Compound; System; Functional; Remark; Vertical +1 → +2 transition level above the valence band maximum of monolayer WS2 [eV]; Lattice relaxation energy following the vertical +1 → +2 transition [eV]; Mass-weighted displacement ΔQ between charge states +2 and +1 [amu^½ Å]
W on Hf's site near the interface of amorphous HfO2 on monolayer WS2; 2.3 Å into the amorphous HfO2 from interface 1, at a site bonded to 6 O; HSE06+D3(BJ); "one site in one model; one charge is only metastable; not converged with the cell's size; this method missed its lab check; includes rebonding"; 0.56; 1.85; 33.2